First-principles data

Calculations on a (103) slab of Sc₂ZrN₂ (scandium zirconium nitride) (Immm, orthorhombic) with r2SCAN meta-GGA yield a specific surface energy of 1.5 J m⁻².
Calculations on a (101̄7) slab of ilmenite-type zinc metatitanate with r2SCAN+rVV10 yield a specific surface energy of 1.1 J m⁻².
Calculations on a (001) slab of lithium trititanate (P2₁/m, monoclinic) with r2SCAN+rVV10 yield a specific surface energy of 0.8 J m⁻².
Calculations on a (101) slab of SbAsS₃ (Pnma, orthorhombic) with r2SCAN+rVV10 yield a specific surface energy of 0.2 J m⁻².
Calculations on a (112) slab of PbGeS₂ (Pmc2₁, orthorhombic) with r2SCAN+rVV10 yield a specific surface energy of 0.5 J m⁻².
Calculations on a (110) slab of A15 Nb₃Au with r2SCAN meta-GGA yield a specific surface energy of 2.5 J m⁻².
With r2SCAN meta-GGA, we obtain for a (112̄) slab of Zn(SCN)₂ (C2/m, monoclinic) (remark: perhaps lowered by a distortion) a specific surface energy of 0.0 J m⁻².
Calculations on the (101) surface of defect chalcopyrite CdAl2Te4 (I-4) with r2SCAN+rVV10 (remark: may be polar) yield a specific surface energy of 0.5 J m⁻².
Calculations on a (106) slab of Sr₂Mn₂CuAs₂O₂ (I4̄m2, tetragonal) with r2SCAN meta-GGA yield a specific surface energy of 1.0 J m⁻².
Calculations on the (012) surface of Pm4HgS2 (Cmcm) with r2SCAN+rVV10 yield a specific surface energy of 1.1 J m⁻².
Calculations on a (110) slab of HfSnO₄ (hafnium tin oxide) (P2/c, monoclinic) with r2SCAN meta-GGA yield a specific surface energy of 1.5 J m⁻².
With r2SCAN meta-GGA, we obtain for the (001) surface of Ti6In2O (C2/m) a specific surface energy of 1.6 J m⁻².
Calculations on the (100) surface of DyPaO4 (P4/mmm) with r2SCAN meta-GGA yield a specific surface energy of 1.2 J m⁻².
With r2SCAN+rVV10, we obtain for a (0001) slab of ZnGeTeO₆ (P312, trigonal) (remark: may be polar) a specific surface energy of 2.1 J m⁻².
With r2SCAN+U, we obtain for the (100) surface of rock-salt MnO (Fm-3m) a specific surface energy of 0.8 J m⁻².
With r2SCAN meta-GGA, we obtain for a (103) slab of AgCuZnSiTe₄ (I4̄, tetragonal) a specific surface energy of 0.4 J m⁻².
Calculations on a (111) slab of MgZrGa₂ intermetallic (P4/mmm, tetragonal) with r2SCAN meta-GGA yield a specific surface energy of 1.2 J m⁻².
With r2SCAN+rVV10, we obtain for a (311̄) slab of Hg₂InBi₅ intermetallic (Cm, monoclinic) (remark: perhaps lowered by a distortion) a specific surface energy of 0.4 J m⁻².
Calculations on the (0001) surface of MgGa2S4 (R-3m) with r2SCAN+rVV10 yield a specific surface energy of 0.1 J m⁻².
Calculations on a (011) slab of Y₂W₂O₉ (yttrium tungsten oxide) (P2₁/c, monoclinic) with r2SCAN meta-GGA yield a specific surface energy of 1.0 J m⁻².
With r2SCAN+rVV10, we obtain for the (001) surface of TbScTe (P4/nmm) a specific surface energy of 1.3 J m⁻².
With r2SCAN meta-GGA, we obtain for a (011̄5) slab of Ti₄V₃ intermetallic (R3̄m, rhombohedral) a specific surface energy of 2.1 J m⁻².
Calculations on a (101̄1) slab of Nb₄SiC₃ MAX phase with r2SCAN meta-GGA yield a specific surface energy of 2.1 J m⁻².
Calculations on the (10-1) surface of Pb2Te3 (C2/c) with r2SCAN+rVV10 yield a specific surface energy of 0.3 J m⁻².
With r2SCAN meta-GGA, we obtain for the (111) surface of CaBe2Te3 (Cc) a specific surface energy of 0.3 J m⁻².
Calculations on a (101) slab of CeHf₇O₁₆ (cerium hafnium oxide) (P1, triclinic) with r2SCAN meta-GGA (remark: may be polar) yield a specific surface energy of 1.4 J m⁻².
Calculations on a (010) slab of Rb₅AsS₄Br₂ (Amm2, orthorhombic) with r2SCAN+rVV10 yield a specific surface energy of 0.3 J m⁻².
Calculations on the (100) surface of Na4Si23 (Pm-3n) with r2SCAN meta-GGA yield a specific surface energy of 0.8 J m⁻².
With DFT (PBEsol), we obtain for a (111̄) slab of Y₄Ga₂O (yttrium gallium oxide) (P2₁/m, monoclinic) a specific surface energy of 1.2 J m⁻².
With r2SCAN+rVV10, we obtain for the (01-1) surface of NbSe5 (C2/m) a specific surface energy of 0.2 J m⁻².
With r2SCAN meta-GGA, we obtain for a (110) slab of Mn₆RuRh intermetallic (P4/mmm, tetragonal) a specific surface energy of 2.1 J m⁻².
Calculations on a (411) slab of Mo₇Tc intermetallic (Im3̄m, cubic) with r2SCAN meta-GGA yield a specific surface energy of 3.3 J m⁻².